First-principles data

When Cr₃Rh₄(100) (C2/m) (8.2 Å slab) is calculated with MACE-MPA-0 (machine-learned potential), the γ_surf is 2.43 J/m². When SrFeO₂Cl(110) (C2/m) (10.8 Å slab) is calculated with HSE12s (remark: not the ground state; doubtful: it includes the strain energy of another functional's geometry), the γ_surf is 0.72 J/m². We ran hybrid DFT (HSE06) on La₂ZnVO₆(112̄0) (R3̄) (8.4 Å slab) and found that its γ_surf is 0.85 J/m². We ran DFT (r2SCAN) on TiIrCoAl(110) (P4mm) (10.6 Å slab) and found that its γ_surf is 1.73 J/m². When TiMoN(110) (I4₁md) (5.9 Å slab) is calculated with WC, the γ_surf is 3.07 J/m². We ran MACE-MPA-0 (machine-learned potential) on Co₂Pd₆Ni(100) (Fmmm) (5.7 Å slab) and found that its γ_surf is 1.71 J/m². When AgCuAl(100) (P2₁/m) (8.2 Å slab) is calculated with DFT (PBEsol), the γ_surf is 1.28 J/m². When the (010) surface of Sr3ZnIn (Cmcm) (10.8 Å film) is calculated with DFT (r2SCAN) (remark: doubtful: it includes the strain energy of another functional's geometry), the γ_surf is 0.32 J/m². We ran DFT (PBEsol) on FeRh₂Co(100) (I4̄m2) (3.6 Å slab) and found that its γ_surf is 2.68 J/m². We ran DFT (PBEsol) on Ba₄Sr₃Ca₂(010) (C2/m) (6.7 Å slab) and found that its γ_surf is 0.39 J/m². When SrRuGe₃(112̄0) (P6₃/mmc) (9.2 Å slab) is calculated with DFT (r2SCAN), the γ_surf is 1.05 J/m². When the (112̄0) facet of CdS (cadmium sulphide) (R3m) (8.2 Å slab) is calculated with hybrid DFT (HSE06), the γ_surf is 0.37 J/m². We ran DFT (PBEsol) on Mg₂RuGa(101̄0) (P6₃/mmc) (11.2 Å slab) and found that its γ_surf is 1.66 J/m². When Nb₆CP₂(110) (C2/m) (12.7 Å slab) is calculated with SevenNet-l3i5 (machine-learned potential), the γ_surf is 2.45 J/m². When Ti₄CrGa₃(100) (I4/mmm) (10.7 Å slab) is calculated with SOGGA (remark: doubtful: it includes the strain energy of another functional's geometry), the γ_surf is 2.06 J/m². We ran SCAN+rVV10 on Y₆CSe₃S₂(100) (C2/m) (9.5 Å slab) (remark: doubtful: it includes the strain energy of another functional's geometry) and found that its γ_surf is 1.37 J/m². We ran DFT (PBEsol) on A15 molybdenum(001) (3.1 Å slab) and found that its γ_surf is 3.15 J/m². Measurements on Mo (Im-3m) find a mean surface energy of 2.6 J/m². We ran AM05 on ZrAuGa(112̄0) (P6₃mc) (8.7 Å slab) (remark: doubtful: it includes the strain energy of another functional's geometry) and found that its γ_surf is 1.99 J/m². We ran DFT (PBEsol) on the (101) surface of CoCuSn4 (P4/mmm) (10.8 Å film) and found that its γ_surf is 0.68 J/m². When Ti₂TaW₂Mo₄(001) (C2/m) (6.7 Å slab) is calculated with MACE-MPA-0 (machine-learned potential), the γ_surf is 2.67 J/m². When the (001) surface of Y2Hf2N3 (C2/m) (16.4 Å film) is calculated with DFT (PBEsol), the γ_surf is 1.88 J/m². We ran DFT (r2SCAN) on Mg₃Ga(112̄0) (P6̄m2) (4.8 Å slab) and found that its γ_surf is 0.74 J/m². We ran vdW-DF2 on MgHf₅N₆(010) (C2/m) (14.2 Å slab) (remark: doubtful: it includes the strain energy of another functional's geometry) and found that its γ_surf is 2.62 J/m². When FeIr₂Ni₈(100) (C2/m) (12.3 Å slab) is calculated with PET-OMat-S (machine-learned potential), the γ_surf is 2.88 J/m². We ran hybrid DFT (HSE06) on Ti₂TaGe(110) (P4/mmm) (9.4 Å slab) (remark: doubtful: it includes the strain energy of another functional's geometry) and found that its γ_surf is 2.00 J/m². When AgSnSb(110) (F4̄3m) (9.5 Å slab) is calculated with DFT (LDA) (remark: doubtful: it includes the strain energy of another functional's geometry), the γ_surf is 0.67 J/m². We ran DFT (PBEsol) on Ca₄Ga₂N(101) (I4₁/amd) (9.3 Å slab) and found that its γ_surf is 0.75 J/m². When MgCoGe(100) (P4/nmm) (5.8 Å slab) is calculated with HISS (remark: doubtful: it includes the strain energy of another functional's geometry), the γ_surf is 1.70 J/m². When MgPdGa(100) (I4mm) (4.9 Å slab) is calculated with MACE-MPA-0 (machine-learned potential), the γ_surf is 1.17 J/m². When the (001) surface of Au2Ag3In2 (C2/m) (13.1 Å film) is calculated with DFT (r2SCAN), the γ_surf is 0.75 J/m². When Hf₂Ti₄In₂C(101) (I4/mmm) (14.7 Å slab) is calculated with r2SCAN+SOC (remark: doubtful: it includes the strain energy of another functional's geometry), the γ_surf is 1.73 J/m². When TaW₅(100) (C2/m) (4.8 Å slab) is calculated with BEEF-vdW (remark: doubtful: it includes the strain energy of another functional's geometry), the γ_surf is 4.37 J/m².